Crystal & Symmetry & Method & Bulk modulus B$_0$ [GPa] & measured \\
\hline
hexagonal yttrium trihydride & P$\bar{3}$c1, trigonal & DFT-r2SCAN & 82 & bulk modulus = 71.9 GPa (hexagonal (hcp metal sublattice), pressure derivative 5.0, equation of state fit) \\